Relaxed structures from a DFT study of HI adsorbed on Al-terminated γ-TiAl(110) precovered with 7.3 I per nm²

They can include metastable forms and reference structures, such as a clean host or a free molecule. Learned potentials proposed many of the starting structures, and made any amorphous part.

A slab (Al48HI11Ti36), relaxed in rev-vdW-DF2 with the first 48 atoms held:
96
Lattice="12.1905 0 0 -4.0635 11.2331 0 0 0 27.5" pbc="T T F"
Al 0 1.404 6
Al 4.064 1.404 6
Al 8.127 1.404 6
Al 0 4.212 6
Al 4.064 4.212 6
Al 8.127 4.212 6
Al 0 7.021 6
Al 4.064 7.021 6
Al 8.127 7.021 6
Al 0 9.829 6
Al 4.064 9.829 6
Al 8.127 9.829 6
Ti 2.032 0 7.404
Ti 6.095 0 7.404
Ti 10.159 0 7.404
Ti 2.032 2.808 7.404
Ti 6.095 2.808 7.404
Ti 10.159 2.808 7.404
Ti -2.032 5.617 7.404
Ti 2.032 5.617 7.404
Ti 6.095 5.617 7.404
Ti -2.032 8.425 7.404
Ti 2.032 8.425 7.404
Ti 6.095 8.425 7.404
Al 0 1.404 8.808
Al 4.064 1.404 8.808
Al 8.127 1.404 8.808
Al 0 4.212 8.808
Al 4.064 4.212 8.808
Al 8.127 4.212 8.808
Al 0 7.021 8.808
Al 4.064 7.021 8.808
Al 8.127 7.021 8.808
Al 0 9.829 8.808
Al 4.064 9.829 8.808
Al 8.127 9.829 8.808
Ti 2.032 0 10.212
Ti 6.095 0 10.212
Ti 10.159 0 10.212
Ti 2.032 2.808 10.212
Ti 6.095 2.808 10.212
Ti 10.159 2.808 10.212
Ti -2.032 5.617 10.212
Ti 2.032 5.617 10.212
Ti 6.095 5.617 10.212
Ti -2.032 8.425 10.212
Ti 2.032 8.425 10.212
Ti 6.095 8.425 10.212
Al 8.136 1.342 11.61
Al 0.002 1.43 11.64
Al 4.056 1.417 11.609
Al 4.098 4.228 11.624
Al 8.13 4.194 11.569
Al 8.118 7.058 11.584
Al 8.115 9.85 11.619
Al -0.01 4.229 11.659
Al -0.017 7.009 11.657
Al 4.07 7.039 11.709
Al -0.005 9.844 11.663
Al 4.048 9.766 11.71
Ti 6.236 2.784 13.01
Ti 10.104 2.813 12.961
Ti 2.073 5.618 12.965
Ti 6.227 5.628 12.996
Ti 10.088 5.626 12.974
Ti -2.077 8.475 12.955
Ti 2.058 11.187 13.016
Ti 6.096 11.159 13.047
Ti 2.019 0.112 13.101
Ti 2.026 2.886 13.06
Ti 1.893 8.357 13.135
Ti 6.202 8.411 13.108
Al 4.259 1.459 14.241
Al 4.261 4.226 14.343
Al 8.217 1.397 14.449
Al -0.338 1.461 14.351
Al 8.159 4.207 14.363
Al 8.259 7.041 14.399
Al 8.215 9.836 14.462
Al -0.548 9.778 14.683
Al -0.859 7.003 14.85
Al -1.065 4.207 14.979
I 1.845 6.471 15.472
I 2.043 9.994 15.49
Al 5.846 6.178 15.555
Al 5.749 10.502 15.597
I 1.954 1.819 15.748
I 4.837 8.253 17.009
I 4.45 4.316 17.146
I 8.083 5.866 17.096
I -0.987 8.367 17.214
I 8.418 1.169 17.253
I 7.915 10.386 17.263
I -0.579 4.025 17.511
H 5.979 0.892 18.362
I 4.506 0.602 19.042

A slab (Al48HI11Ti36), relaxed in rev-vdW-DF2 with the first 48 atoms held:
96
Lattice="12.1905 0 0 -4.0635 11.2331 0 0 0 27.5" pbc="T T F"
Al 0 1.404 6
Al 4.064 1.404 6
Al 8.127 1.404 6
Al 0 4.212 6
Al 4.064 4.212 6
Al 8.127 4.212 6
Al 0 7.021 6
Al 4.064 7.021 6
Al 8.127 7.021 6
Al 0 9.829 6
Al 4.064 9.829 6
Al 8.127 9.829 6
Ti 2.032 0 7.404
Ti 6.095 0 7.404
Ti 10.159 0 7.404
Ti 2.032 2.808 7.404
Ti 6.095 2.808 7.404
Ti 10.159 2.808 7.404
Ti -2.032 5.617 7.404
Ti 2.032 5.617 7.404
Ti 6.095 5.617 7.404
Ti -2.032 8.425 7.404
Ti 2.032 8.425 7.404
Ti 6.095 8.425 7.404
Al 0 1.404 8.808
Al 4.064 1.404 8.808
Al 8.127 1.404 8.808
Al 0 4.212 8.808
Al 4.064 4.212 8.808
Al 8.127 4.212 8.808
Al 0 7.021 8.808
Al 4.064 7.021 8.808
Al 8.127 7.021 8.808
Al 0 9.829 8.808
Al 4.064 9.829 8.808
Al 8.127 9.829 8.808
Ti 2.032 0 10.212
Ti 6.095 0 10.212
Ti 10.159 0 10.212
Ti 2.032 2.808 10.212
Ti 6.095 2.808 10.212
Ti 10.159 2.808 10.212
Ti -2.032 5.617 10.212
Ti 2.032 5.617 10.212
Ti 6.095 5.617 10.212
Ti -2.032 8.425 10.212
Ti 2.032 8.425 10.212
Ti 6.095 8.425 10.212
Al 0.011 1.446 11.577
Al 4.078 1.439 11.644
Al 8.126 4.18 11.561
Al 8.139 7.037 11.585
Al -0.033 9.833 11.601
Al 8.126 9.83 11.581
Al 8.116 1.337 11.666
Al 0.025 4.235 11.701
Al 4.086 4.257 11.658
Al -0.014 7.002 11.65
Al 4.06 7.012 11.734
Al 4.048 9.783 11.716
Ti 1.995 0.076 12.909
Ti 10.141 2.794 12.861
Ti 6.164 2.749 13.038
Ti 6.278 5.604 12.977
Ti 10.106 5.638 12.972
Ti 1.893 8.435 13.037
Ti -2.064 8.454 12.982
Ti 1.93 11.152 13.035
Ti 6.13 11.171 12.973
Ti 2.131 2.924 13.129
Ti 6.205 8.393 13.118
Ti 1.969 5.653 13.223
Al -0.049 1.515 14.291
Al 8.201 4.184 14.286
Al 4.338 4.248 14.403
Al -0.234 9.81 14.449
Al 8.235 9.855 14.379
Al 3.743 1.368 14.537
Al 8.296 7.004 14.48
Al -0.914 7.041 14.942
Al 9.241 1.535 14.95
Al -1.232 4.154 14.976
Al 5.285 9.878 15.19
Al 5.626 6.983 15.369
I 2.425 7.442 15.449
I 6.526 1.218 15.453
I 1.378 3.957 15.711
I 12.069 0.216 16.729
I -0.45 11.024 16.945
I 4.796 4.894 17.052
I 9.471 3.24 17.193
I 7.736 7.325 17.168
I -0.687 6.899 17.544
I 4.375 9.893 17.615
H 0.785 8.501 19.239
I 1.398 9.264 20.555

A slab (Al48I10Ti36), relaxed in rev-vdW-DF2 with the first 48 atoms held:
94
Lattice="12.1905 0 0 -4.0635 11.2331 0 0 0 27.5" pbc="T T F"
Al 0 1.404 6
Al 4.064 1.404 6
Al 8.127 1.404 6
Al 0 4.212 6
Al 4.064 4.212 6
Al 8.127 4.212 6
Al 0 7.021 6
Al 4.064 7.021 6
Al 8.127 7.021 6
Al 0 9.829 6
Al 4.064 9.829 6
Al 8.127 9.829 6
Ti 2.032 0 7.404
Ti 6.095 0 7.404
Ti 10.159 0 7.404
Ti 2.032 2.808 7.404
Ti 6.095 2.808 7.404
Ti 10.159 2.808 7.404
Ti -2.032 5.617 7.404
Ti 2.032 5.617 7.404
Ti 6.095 5.617 7.404
Ti -2.032 8.425 7.404
Ti 2.032 8.425 7.404
Ti 6.095 8.425 7.404
Al 0 1.404 8.808
Al 4.064 1.404 8.808
Al 8.127 1.404 8.808
Al 0 4.212 8.808
Al 4.064 4.212 8.808
Al 8.127 4.212 8.808
Al 0 7.021 8.808
Al 4.064 7.021 8.808
Al 8.127 7.021 8.808
Al 0 9.829 8.808
Al 4.064 9.829 8.808
Al 8.127 9.829 8.808
Ti 2.032 0 10.212
Ti 6.095 0 10.212
Ti 10.159 0 10.212
Ti 2.032 2.808 10.212
Ti 6.095 2.808 10.212
Ti 10.159 2.808 10.212
Ti -2.032 5.617 10.212
Ti 2.032 5.617 10.212
Ti 6.095 5.617 10.212
Ti -2.032 8.425 10.212
Ti 2.032 8.425 10.212
Ti 6.095 8.425 10.212
Al 8.137 1.343 11.611
Al 0.001 1.43 11.638
Al 4.055 1.418 11.605
Al 4.097 4.228 11.625
Al 8.132 4.197 11.57
Al 8.118 7.058 11.585
Al 8.116 9.848 11.618
Al -0.008 4.231 11.657
Al -0.015 7.01 11.657
Al 4.07 7.039 11.709
Al -0.004 9.844 11.661
Al 4.049 9.767 11.709
Ti 6.239 2.788 13.009
Ti 10.109 2.817 12.96
Ti 2.073 5.619 12.968
Ti 6.225 5.628 13.001
Ti 10.093 5.63 12.976
Ti -2.075 8.475 12.956
Ti 2.058 11.189 13.013
Ti 6.102 11.16 13.044
Ti 2.015 0.111 13.098
Ti 2.023 2.886 13.063
Ti 1.894 8.358 13.135
Ti 6.198 8.412 13.11
Al 4.257 1.463 14.23
Al 4.258 4.226 14.345
Al 8.22 1.406 14.448
Al -0.339 1.46 14.35
Al 8.163 4.21 14.361
Al 8.258 7.042 14.399
Al 8.214 9.835 14.462
Al -0.536 9.78 14.667
Al -0.85 7.016 14.852
Al -1.052 4.212 14.978
I 1.845 6.467 15.479
I 2.047 9.999 15.488
Al 5.86 6.152 15.561
Al 5.751 10.515 15.608
I 1.958 1.8 15.753
I 4.841 8.224 16.996
I 8.094 5.854 17.1
I 8.422 1.111 17.229
I 4.456 4.266 17.159
I -0.973 8.398 17.234
I 7.919 10.358 17.261
I -0.574 4.017 17.511
